Calculations on the surface reaction Ru(acac)3(ads) → Ru(acac)2(ads) + acac(ads) on Ru(0001) at an initial O coverage of 5.0 nm⁻² (1.59 nm² cell, acac: acetylacetonate) with optB88-vdW//rev-vdW-DF2 (remark: the same calculation in rev-vdW-DF2 missed its lab check on clean surfaces' barriers; the barrier may be far too high, as the path may not begin at the reactant's lowest pose; any barrier to entering the layer is left out; DFT didn't follow the whole path) yield an apparent activation barrier, referenced to the gas-phase reactant of -1.56 eV.

With r2SCAN+rVV10//rev-vdW-DF2, we obtain for HCHO* dissociation to CH2* + O* on N(CH3)2/Mo(110) with 4.5 N(CH3)2 species/nm² (1.12 nm² of surface per periodic cell) (remark: the same calculation in rev-vdW-DF2 missed its lab check on clean surfaces' barriers; the layer rearranges into a higher form than its reference, and a lower one may exist; any barrier to entering the layer is left out) an apparent activation barrier, referenced to the gas-phase reactant of -1.32 eV.